First-principles data

When layered hexagonal phase of Al₀.₇₅Sc₀.₂₅N with an yttrium cation fraction of 8.33%, constrained to stay flat (lattice-matched in plane to wurtzite (0001), biaxially strained by +2%, one SQS supercell (Al₃₂Sc₁₂Y₄N₄₈)) is calculated with r2SCAN+rVV10, the effective coordination number of Al is 3.9, the mean bond length of Al is 1.912 Å, the effective coordination number of Y is 4.7, the mean bond length of Y is 2.187 Å, the effective coordination number of Sc is 4.5 and the mean bond length of Sc is 2.078 Å.
We ran r2SCAN+rVV10 on w-AlN with 6.25% Ge and 2.08% compensating vacancies on the cation sublattice (0 GPa, Al₄₄Ge₃N₄₈ quasirandom supercell, single configuration) and found that its effective coordination number of Al is 4.0, its mean bond length of Al is 1.887 Å, its effective coordination number of Ge is 3.9, its mean bond length of Ge is 1.867 Å, its effective coordination number of N is 3.9 and its mean bond length of N is 1.886 Å.
We ran r2SCAN+rVV10 on layered hexagonal (held flat) AlN with Sc on 50% of the cation sites (clamped to the wurtzite phase's (0001) plane at -1% biaxial strain, one quasi-random Al24Sc24N48 cell) and found that its effective coordination number of Al is 3.7, its mean bond length of Al is 1.889 Å, its effective coordination number of Sc is 4.5, its mean bond length of Sc is 2.069 Å, its effective coordination number of N is 3.9 and its mean bond length of N is 1.967 Å.
We ran r2SCAN+rVV10 on vacancy-compensated Al-doped HfO₂ in the antipolar Pbca structure, 6.25% Al on cation sites, 1.56% V_O on O sites (film constrained in plane to the (001) net of the polar phase, biaxially strained by +1%, own lowest-energy orientation, alloy modeled by one Hf₃₀Al₂O₆₃ SQS) and found that its effective coordination number of Al is 5.4, its mean bond length of Al is 1.956 Å, its effective coordination number of Hf is 6.7, its mean bond length of Hf is 2.133 Å, its effective coordination number of O is 3.4 and its mean bond length of O is 2.119 Å.
When Ca and Zr co-doped wurtzite AlN (8.33% and 8.33% of cation sites, respectively) (0 GPa, Al₄₀Ca₄Zr₄N₄₈ quasirandom supercell, single configuration) is calculated with r2SCAN+rVV10, the effective coordination number of Al is 3.9, the mean bond length of Al is 1.901 Å, the effective coordination number of Ca is 4.0, the mean bond length of Ca is 2.251 Å, the effective coordination number of Zr is 4.1 and the mean bond length of Zr is 2.069 Å.
We ran r2SCAN+rVV10 on layered hexagonal phase of AlN with a scandium cation fraction of 37.5%, constrained to stay flat (0 GPa, Al₃₀Sc₁₈N₄₈ quasirandom supercell, single configuration) and found that its effective coordination number of Al is 4.6, its mean bond length of Al is 1.983 Å, its effective coordination number of Sc is 4.8, its mean bond length of Sc is 2.110 Å, its effective coordination number of N is 4.6 and its mean bond length of N is 2.023 Å.
When polar orthorhombic HfO₂ (space group Pca2_1) with 6.25% of the cations replaced by Al and 6.25% by Ta ((001)-oriented film at -2% biaxial strain, single Hf₂₈Al₂Ta₂O₆₄ special quasirandom structure) is calculated with r2SCAN+rVV10, the effective coordination number of Al is 5.2, the mean bond length of Al is 1.917 Å, the effective coordination number of Hf is 6.8, the mean bond length of Hf is 2.112 Å, the effective coordination number of Ta is 6.6 and the mean bond length of Ta is 2.029 Å.
We ran r2SCAN+rVV10 on Ga and Y co-doped wurtzite AlN (8.33% and 8.33% of cation sites, respectively) (0 GPa, Al₄₀Ga₄Y₄N₄₈ quasirandom supercell, single configuration) and found that its effective coordination number of Al is 4.0, its mean bond length of Al is 1.899 Å, its effective coordination number of Ga is 4.0, its mean bond length of Ga is 1.962 Å, its effective coordination number of Y is 4.0 and its mean bond length of Y is 2.179 Å.
We ran r2SCAN+rVV10 on halite-type AlN with gadolinium replacing 25% of the host cations (0 GPa, Al₃₆Gd₁₂N₄₈ quasirandom supercell, single configuration) and found that its effective coordination number of Al is 4.9, its mean bond length of Al is 2.015 Å, its effective coordination number of Gd is 5.5, its mean bond length of Gd is 2.349 Å, its effective coordination number of N is 4.4 and its mean bond length of N is 2.051 Å.
We ran r2SCAN+rVV10 on polar orthorhombic Hf₀.₅Zr₀.₅O₂ (space group 29) with cation-site Al at 18.8% and compensating O vacancies on 4.69% of the O sublattice (0 GPa, Hf₁₃Zr₁₃Al₆O₆₁ quasirandom supercell, single configuration) and found that its effective coordination number of Al is 4.5, its mean bond length of Al is 1.849 Å, its effective coordination number of Hf is 6.3, its mean bond length of Hf is 2.110 Å, its effective coordination number of Zr is 6.6 and its mean bond length of Zr is 2.138 Å.
We ran r2SCAN+rVV10 on Ca/Zr co-doped rocksalt AlN with 4.17% Ca and 4.17% Zr on the cation sites (0 GPa, Al₄₄Ca₂Zr₂N₄₈ quasirandom supercell, single configuration) and found that its effective coordination number of Al is 5.9, its mean bond length of Al is 2.035 Å, its effective coordination number of Zr is 6.0, its mean bond length of Zr is 2.147 Å, its effective coordination number of Ca is 6.0 and its mean bond length of Ca is 2.229 Å.
When rock salt Al0.67Sc0.33N with Y on 8.33% of the cation sites (stress-free, one quasi-random Al28Sc16Y4N48 cell) is calculated with r2SCAN+rVV10, the effective coordination number of Al is 5.7, the mean bond length of Al is 2.086 Å, the effective coordination number of Sc is 5.8, the mean bond length of Sc is 2.183 Å, the effective coordination number of Y is 5.9 and the mean bond length of Y is 2.266 Å.